Calculated properties

r2SCAN predicts that SrLaAlO4 (Cmcm) has a net magnetic moment of 0.00 μB per atom.